DFT results

With r2SCAN+U shifted to the HSE06 gap, we obtain for Sr3CoTa2O9 (P-3m1) a direct-transition absorption onset at α = 1 × 10⁴ cm⁻¹ of 3.99 eV, a calculated absorption onset relative to the band gap of 0.58 eV, a direct-transition absorption onset at α = 10 × 10⁴ cm⁻¹ of 5.18 eV, a direct absorption coefficient at 589 nm of 0.00 per μm and a η$_{max}$ of an ideal 0.5 μm thick solar cell (direct transitions only) of 0.1 %.

Calculations on K$_{3}$Mn$_{2}$Br$_{2}$F$_{5}$ (I4/mmm, #139) with r2SCAN+U shifted to the HSE06 gap yield a direct-transition absorption onset at α = 1 × 10⁴ cm⁻¹ of 5.82 eV, a calculated absorption onset relative to the band gap of 0.60 eV, a direct-transition absorption onset at α = 10 × 10⁴ cm⁻¹ of 7.05 eV, a direct absorption coefficient at 589 nm of 0.00 per μm and a η$_{max}$ of an ideal 0.5 μm thick solar cell (direct transitions only) of 0.0 %.